## CuPt-type In0.5Ga0.5As
PET-OMat-S (machine-learned potential) results
average volume per atom: 26.8 Å3/atom

## Mg3Zn4S2Se5 in R3m
AM05 results
average volume per atom: 23.7 Å3/atom

## ordered Cd0.25Zn0.75S0.5Te0.5 in Cmm2
PBE+D3 results
average volume per atom: 25.8 Å3/atom

## LiZnC12 in P6/mmm, ε_biax = +1.6% in the (11-20) plane
PBE results
average volume per atom: 13.9 Å3/atom